Calculated properties

We ran HSE06-D3(BJ)//r2SCAN+rVV10 with a CCSD(T) cluster correction on the etch step H(g) → H (on its neighbour Si), with the surface's Si-Si parted (the first reaction of H• near the Si-Si back bond of (*GeCl)(*Si)2SiCl) on Si₀.₅Ge₀.₅(100)-(2×1), with one Cl on each dimer atom (near the site: one Si atom starts bonded to Si at 2.36, Si at 2.36, Si at 2.39, Ge at 2.41 Å, 1.22 nm² cell) (remark: not checked against measurements; one random arrangement of the alloy) and found that its adsorption energy before reaction (negative if bound) is -0.02 eV and its reaction energy (from the separated reactants to the product) is -0.90 eV. We ran RPBE//r2SCAN+rVV10 on the etch step (*N)2(*NH)Si(NH2) + HCl(g) → (*N)2(*NH)SiCl + NH3(g) (HCl replacing NH2) on β-Si3N4(0001) with 6.0 NH2 and 6.0 NH per nm² (1.50 nm² cell) (remark: not checked against measurements; a proton is already shared or passed in the adsorbed state) and found that its adsorption energy before reaction (negative if bound) is -0.48 eV. When the etch step F(g) → F (on the site's own Si), with the surface's Si-Si (the named bond) parted (the first reaction of F• near the Si-Si back bond of (*Si)2SiCl2; once the site has reacted with 1 Cl2) on Si(100)-(2×1), with one Cl on each dimer atom (1.18 nm² cell) is calculated with rev-vdW-DF2//r2SCAN+rVV10 (remark: not checked against measurements; includes the strain of a crowded layer), the adsorption energy before reaction (negative if bound) is -0.90 eV. We ran rev-vdW-DF2//r2SCAN+rVV10 on the reaction O-Ti(C5H5)(NMe2)2* + H2O → O-Ti(C5H5)(NMe2)(OH)* + HNMe2 (co-reactant's ligand exchange; following O-H* + TiCp(NMe2)3 → O-Ti(C5H5)(NMe2)2* + HNMe2; the grafted Ti is bonded to one O of the surface) on α-cristobalite SiO2(101) with 4.9 single silanols per nm² (1.63 nm² cell) (remark: not checked against measurements) and found that its adsorption energy before reaction (negative if bound) is -0.72 eV, its reaction energy (from the separated reactants to the separated products) is -0.52 eV, its reaction energy (from the separated reactants to the adsorbed products, before desorption) is -0.41 eV and its desorption energy of the gaseous product is -0.11 eV. We ran rev-vdW-DF2//r2SCAN+rVV10 on the reaction Ga(CH3)3(g) → Ga(CH3)2* + CH3* (dissociative adsorption; Ga(CH3)2 goes to the N atom and CH3 to the B atom) at two bonded surface atoms (bare B and bare N) on clean (10-10) surface of GaN (A = 1.32 nm² per surface cell) (remark: not checked against measurements) and found that its adsorption energy before reaction (negative if bound) is -1.16 eV and its reaction energy (from the separated reactants to the product) is -0.99 eV. When the reaction Si(SiH3)4(g) → Si(SiH3)3* + SiH3* (dissociative adsorption; Si(SiH3)3 goes to the Ge adatom and SiH3 to the Ge rest atom) at an adatom and the nearest rest atom (bare Ge and bare Ge) on clean adatom-covered Ge(111)-(2×2) surface (A = 1.66 nm² per surface cell) is calculated with rev-vdW-DF2//r2SCAN+rVV10 (remark: not checked against measurements), the adsorption energy before reaction (negative if bound) is -0.56 eV and the reaction energy (from the separated reactants to the product) is -1.28 eV. When the reaction AsH2C(CH3)3(g) → AsHC(CH3)3* + H* (dissociative adsorption; AsHC(CH3)3 goes to the Ga atom and H to the P atom) at two bonded surface atoms (bare Ga and bare P) on pristine GaP(110) (in-plane supercell area of 1.25 nm²) is calculated with rev-vdW-DF2//r2SCAN+rVV10 (remark: not checked against measurements), the adsorption energy before reaction (negative if bound) is -0.92 eV and the reaction energy (from the separated reactants to the product) is -1.01 eV. When the ligand transfer O* + CF4 → O-CF3* + F*, which hands F to a top Hf atom (originally bonded to 5 O) on bare amorphous HfO2 (1.19 nm² cell) is calculated with ωB97M-V//r2SCAN+rVV10 (remark: not checked against measurements; one patch of a glass that a learned potential made), the adsorption energy before reaction (negative if bound) is -0.48 eV, the reaction energy (from the separated reactants to the product) is -2.15 eV and the reaction energy (from the separated reactants to the product, at the best site found) is -3.03 eV. When the ligand transfer O* + WOF4 → O-WOF3* + F*, which hands F to a top Zn atom (originally bonded to 3 O) on bare wurtzite ZnO(10-10) (1.34 nm² cell) is calculated with r2SCAN+rVV10 (remark: not checked against measurements), the adsorption energy before reaction (negative if bound) is -2.59 eV, the reaction energy (from the separated reactants to the product) is -2.12 eV and the reaction energy (from the separated reactants to the product, at the best site found) is -2.27 eV. We ran r2SCAN+rVV10 on the reaction O-Sn(OMe)3* + H2O → O-Sn(OH)(OMe)2* + MeOH (co-reactant's ligand exchange; following O-H* + Sn(OMe)4 → O-Sn(OMe)3* + MeOH; the grafted Sn is bonded to two O of the surface) on bixbyite In₂O₃(111) with a bridging hydroxyl coverage of 3.4 OH/nm² (A = 1.78 nm² per surface cell) (remark: not checked against measurements) and found that its adsorption energy before reaction (negative if bound) is -1.34 eV, its reaction energy (from the separated reactants to the separated products) is 0.10 eV, its reaction energy (from the separated reactants to the separated products, at the best site found) is 0.03 eV, its reaction energy (from the separated reactants to the adsorbed products, before desorption) is -0.40 eV and its desorption energy of the gaseous product is 0.51 eV. When the reaction H2O(g) + CH3* → OH* + CH4(g) (exchange with a surface group; the molecule's H atom bonds to the surface group's C atom, and the rest of the molecule stays on the surface) at a surface Ga atom on H-precovered GaN(0001), reaction site excepted (θ(H) = 3/4, H adsorbed on a neighbouring Ga atom, in-plane cell area 1.05 nm²) is calculated with ωB97M-V//r2SCAN+rVV10 (remark: not checked against measurements), the adsorption energy before reaction (negative if bound) is -1.39 eV, the reaction energy (from the separated reactants to the separated products) is -0.55 eV, the reaction energy (from the separated reactants to the adsorbed products, before desorption) is -0.96 eV and the desorption energy of the gaseous product is 0.41 eV. We ran rev-vdW-DF2//r2SCAN+rVV10 on the etch step *Al + *OH + HI(g) → *Al-I + H2O(g) (HI turning OH into H2O) on amorphous Al₂O₃ with an OH coverage of 7.2 nm⁻² (surface area of 1.11 nm² per cell) (remark: not checked against measurements; one patch of a glass that a learned potential made; the surface is metastable, as it has a lower form) and found that its adsorption energy before reaction (negative if bound) is -0.42 eV and its reaction energy (from the separated reactants to the separated products, at the best site found) is -0.39 eV. When the reaction O-GaCl2* + H2O → O-GaCl(OH)* + HCl (co-reactant's ligand exchange; following O-H* + GaCl3 → O-GaCl2* + HCl; the grafted Ga is bonded to one O and two OH of the surface) on hydroxylated β-Ga₂O₃(010) with 5.8 terminal and 5.8 bridging OH/nm² (A = 1.37 nm² per surface cell) is calculated with r2SCAN+rVV10 (remark: not checked against measurements), the adsorption energy before reaction (negative if bound) is -0.95 eV, the reaction energy (from the separated reactants to the separated products) is 0.20 eV, the reaction energy (from the separated reactants to the adsorbed products, before desorption) is -0.23 eV and the desorption energy of the gaseous product is 0.42 eV. We ran HSE06-D3(BJ)//r2SCAN+rVV10 on the reaction InMe3 → InMe2* + Me* (dissociative adsorption) on rutile-phase TiO₂(110) without adsorbates (A = 1.15 nm² per surface cell) (remark: not checked against measurements; sensitive to the slab's thickness) and found that its adsorption energy before reaction (negative if bound) is -1.17 eV, its reaction energy (from the separated reactants to the product) is -1.46 eV and its reaction energy (from the separated reactants to the product, at the best site found) is -1.78 eV. We ran r2SCAN+rVV10 on the reaction C3H8(g) → CH(CH3)2* + H* (dissociative adsorption; CH(CH3)2 goes to the Al adatom and H to the N rest atom) at an adatom and the nearest rest atom (bare Al and bare N) on clean (2×2)-reconstructed AlN(000-1) with aluminum adatoms (A = 1.00 nm² per surface cell) (remark: not checked against measurements) and found that its adsorption energy before reaction (negative if bound) is -0.67 eV and its reaction energy (from the separated reactants to the product) is -2.30 eV. When the reaction Cl(g) + H* → HCl(g) (abstraction by a radical) at a surface C atom on H-saturated diamond(110) (A = 1.07 nm² per surface cell) is calculated with r2SCAN+rVV10 (remark: not checked against measurements; the surface has already gained unpaired spins), the adsorption energy before reaction (negative if bound) is -1.29 eV. When the reaction N2H4 → NHNH2* + H* (dissociative adsorption) on adsorbate-free GaAs(110) (A = 1.35 nm² per surface cell) is calculated with rev-vdW-DF2//r2SCAN+rVV10 (remark: not checked against measurements), the adsorption energy before reaction (negative if bound) is -1.23 eV and the reaction energy (from the separated reactants to the product) is -0.34 eV. When the reaction AsH3(g) → AsH2* + H* (dissociative adsorption; AsH2 goes to the In atom and H to the As atom) at two bonded surface atoms (bare In and bare As) on clean (110) surface of GaAs (A = 1.35 nm² per surface cell) is calculated with rev-vdW-DF2//r2SCAN+rVV10 (remark: not checked against measurements), the adsorption energy before reaction (negative if bound) is -0.48 eV and the reaction energy (from the separated reactants to the product) is -0.55 eV. When the reaction Zn(C2H5)2(g) → ZnC2H5* + C2H5* (dissociative adsorption; ZnC2H5 goes to the Sb atom and C2H5 to the Al atom) at two bonded surface atoms (bare Al and bare Sb) on clean AlSb(110) (1.61 nm² cell) is calculated with HSE06-D3(BJ)//r2SCAN+rVV10 (remark: not checked against measurements), the adsorption energy before reaction (negative if bound) is -1.47 eV and the reaction energy (from the separated reactants to the product) is -1.91 eV. When the ligand transfer F* + BCl3 → Cl* + BFCl2, which hands Cl to a top La atom (originally bonded to 9 F; already with 2 Cl in place of as many F) on LaF₃(0001) (surface area of 1.33 nm² per cell) is calculated with HSE06-D3(BJ)//r2SCAN+rVV10 (remark: not checked against measurements; other bonds change too), the adsorption energy before reaction (negative if bound) is -1.35 eV, the reaction energy (from the separated reactants to the separated products) is -0.81 eV, the reaction energy (from the separated reactants to the adsorbed products, before desorption) is -1.28 eV and the desorption energy of the gaseous product is 0.48 eV.